Calculated properties

AsLaPt (space group I4_1md), (110) biaxial strain, ε∥ = +3%, ε⊥ = 0; r2SCAN meta-GGA; lowest optical phonon frequency at Γ (imaginary shown as negative) 34.33 cm^-1